First-principles data

According to PBE0-D3(BJ)//ωB97X-D3(BJ), the gas-phase insertion MoH2(EtCp)2 + SiH2 → MoH(EtCp)2(SiH3) (remark: the same calculation in ωB97M-V missed its lab check on activation energies) has a singlet TS enthalpy at 298 K with respect to the isolated reactants (step 2 of 2) of -111.4 kJ/mol. According to PBE0-D3(BJ)//ωB97X-D3(BJ), the gas-phase oxidative addition Rh(CH2CHCH2)(CO)2 + SiH4 → RhH(CH2CHCH2)(SiH3)(CO)2 (remark: the same calculation in ωB97M-V missed its lab check on activation energies; a lower saddle may exist; part of the path wasn't followed, so the barrier may be higher) has a singlet TS enthalpy at 298 K with respect to the isolated reactants of 1.4 kJ/mol. According to ωB97M-V//ωB97X-D3(BJ), the vapor-phase conversion of RhHCl₂ and SiH₄ into RhH₂Cl and SiH₃Cl by exchange of ligands (remark: not checked against measurements; DFT didn't confirm the whole path; the saddle lies below the separated products; part of the path wasn't followed, so the barrier may be higher) has a singlet TS enthalpy at 298 K with respect to the isolated reactants of -96.0 kJ/mol. According to PBE0-D3(BJ)//ωB97X-D3(BJ), the gas-phase oxidative addition Ru(chd)(CO)2 + PH3 → RuH(PH2)(chd)(CO)2 (chd: 1,3-cyclohexadiene) (remark: the same calculation in ωB97M-V missed its lab check on activation energies) has a singlet TS enthalpy at 298 K with respect to the isolated reactants (step 2 of 2) of -58.4 kJ/mol. According to ωB97M-V//ωB97X-D3(BJ), the protolysis reaction HfI₄(g) + (CH₃)₂NNH₂(g) → Hf(CH₃N(CH₃)NH)I3(g) + HI(g) (remark: this method missed its lab check on activation energies) has a singlet TS enthalpy at 298 K with respect to the isolated reactants (step 2 of 2) of -9.6 kJ/mol. According to ωB97M-V//ωB97X-D3(BJ), the gas-phase reaction Hf(N(CH3)2)3Cp + Si(NH2)4 → Hf(N(CH3)2)2(NH2)Cp + Si(NH2)3(N(CH3)2) (second reactant: a molecular model of an amino group; surface modeled: silicon nitride) (remark: not checked against measurements; DFT didn't confirm the whole path) has a singlet TS enthalpy at 298 K with respect to the isolated reactants (step 1 of 2) of -12.3 kJ/mol. At the ωB97M-V//ωB97X-D3(BJ) level, the gas-phase ligand exchange Mo(CH2CHCH2)Cp(CO)2 + AlI3 → MoCpI(CO)2 + Al(CH2CHCH2)I2 (remark: not checked against measurements) shows a singlet TS enthalpy at 298 K with respect to the isolated reactants (step 1 of 2) of 29.6 kJ/mol. At the PBE0-D3(BJ)//ωB97X-D3(BJ) level, the gas-phase ligand exchange Ru(CH3)Cp(CO)2 + GeH4 → RuHCp(CO)2 + GeH3CH3 (remark: not checked against measurements; part of the path wasn't followed, so the barrier may be higher; a far lower saddle may exist) shows a singlet TS enthalpy at 298 K with respect to the isolated reactants (step 2 of 2) of 170.4 kJ/mol. At the PW6B95-D3(BJ)//ωB97X-D3(BJ) level, the vapor-phase conversion of WOF₄ and BCl₃ into WOClF₃ and BCl₂F by exchange of ligands (remark: not checked against measurements) shows a singlet TS enthalpy at 298 K with respect to the isolated reactants (step 1 of 2) of 4.2 kJ/mol. According to PW6B95-D3(BJ)//ωB97X-D3(BJ), the gas-phase ligand exchange Rh(EtCp)(chd) + AlCl3 → Rh(chd)Cl + Al(EtCp)Cl2 (chd: 1,3-cyclohexadiene) (remark: not checked against measurements) has a singlet TS enthalpy at 298 K with respect to the isolated reactants (step 1 of 2) of -22.9 kJ/mol. At the PW6B95-D3(BJ)//ωB97X-D3(BJ) level, the gas-phase protonolysis of the hfac ligand of Rh(hfac)(CO)₂ by N₂H₄, forming Rh(NH₂NH)(CO)₂ and Hhfac (Hhfac: hexafluoroacetylacetone (enol), hfac: hexafluoroacetylacetonate) (remark: the same calculation in ωB97M-V missed its lab check on activation energies; DFT didn't confirm the whole path) shows a singlet TS enthalpy at 298 K with respect to the isolated reactants (step 1 of 2) of 20.9 kJ/mol. According to PW6B95-D3(BJ)//ωB97X-D3(BJ), the gas-phase ligand exchange WO2Cl2 + BBr3 → WO2BrCl + BBr2Cl (remark: not checked against measurements) has a singlet TS enthalpy at 298 K with respect to the isolated reactants (step 1 of 2) of 29.7 kJ/mol. According to PW6B95-D3(BJ)//ωB97X-D3(BJ), the gas-phase reaction CoCp2 + Si(NH2)4 → Co(NH2)Cp + Si(NH2)3(cyclo[CHCHCHCHCH]) (second reactant: a molecular model of an amino group; surface modeled: silicon nitride) (remark: not checked against measurements; DFT didn't confirm the whole path; the saddle lies below the separated products; another of the model's groups binds in the highest saddle, which may lie too low; part of the path wasn't followed, so the barrier may be higher) has a transition-state enthalpy at 298 K (relative to the separated reactants, doublet path) of 124.1 kJ/mol. At the PBE0-D3(BJ)//ωB97X-D3(BJ) (ωB97X-V for some structures) level, the gas-phase ligand exchange Ru(C2H5)Cp(CO)2 + Al(CH3)3 → Ru(C2H5)(CH3)(CO)2 + Al(CH3)2Cp (remark: not checked against measurements; DFT didn't confirm the whole path) shows a singlet TS enthalpy at 298 K with respect to the isolated reactants (step 1 of 2) of 104.4 kJ/mol. According to CCSD(T)//ωB97X-D3(BJ), the vapor-phase conversion of WH(O)₂Cl and AlH₃ into WH₂(O)₂ and AlH₂Cl by exchange of ligands (remark: not checked against measurements; its basis overbinds saddles with such heavy atoms, so the barrier is probably too low) has a singlet TS enthalpy at 298 K with respect to the isolated reactants (step 1 of 2) of -82.0 kJ/mol. At the r2SCAN-D4//ωB97X-D3(BJ) level, the gas-phase ligand exchange Ir(EtCp)(CO)2 + AlCl3 → IrCl(CO)2 + Al(EtCp)Cl2 (remark: not checked against measurements) shows a singlet TS enthalpy at 298 K with respect to the isolated reactants (step 2 of 2) of 17.3 kJ/mol.